{"formula": "CdHgTe2", "sg": "Pnma", "case": "(001) surface, 12.1 Å film", "xc": "HSE", "electron affinity [eV]": 3.60}
{"formula": "NaBa2RuO6", "case": "slab model of the (110) surface, roughly 12 Å in thickness, outermost O sites occupied by N", "xc": "HSE", "remark": "doubtful", "electron affinity [eV]": 4.04}
{"formula": "InAl4Sb5(100) surface", "sg": "I-4", "case": "thickness t = 9.8 Å", "xc": "HISS+SOC", "electron affinity [eV]": 4.14}
{"formula": "In2AsBi(110) surface", "sg": "I-42d", "case": "thickness t = 4.6 Å", "xc": "sX-LDA", "electron affinity [eV]": 3.70}
{"formula": "ScBiO3", "sg": "P21/c", "case": "(001) surface, 3.8 Å film", "xc": "HISS", "electron affinity [eV]": 1.45}
{"formula": "PtTe", "case": "slab model of the (101) surface, roughly 14 Å in thickness, outermost Te sites occupied by Se", "xc": "GGA-PBEsol", "electron affinity [eV]": 5.08}
{"formula": "Hf2N2Se", "sg": "Immm", "case": "(100) surface, 12.4 Å film", "xc": "HSE", "electron affinity [eV]": 2.93}
{"formula": "Tl2PtCl5Br", "sg": "I4mm", "case": "(100) surface, 10.4 Å film", "xc": "HSE", "electron affinity [eV]": 4.85}
{"formula": "YInGaN3", "case": "(100) film, about 11 Å thick (on the ordered crystal's own axes), with Sb for the outermost N", "xc": "DFT-LDA", "electron affinity [eV]": 4.20}
{"formula": "CaAg2SiSe4(100) surface", "sg": "I222", "case": "thickness t = 14.1 Å", "xc": "r²SCAN", "electron affinity [eV]": 4.50}
{"formula": "ZrSe2I2", "case": "Te substituting for Se (site 1 of 2) in a sheet, 1 in 12", "xc": "WC", "remark": "doubtful", "electron affinity [eV]": 4.51}
{"formula": "MgAc2O4(100) surface", "sg": "I4/mmm", "case": "thickness t = 5.9 Å", "xc": "HSE", "electron affinity [eV]": 1.71}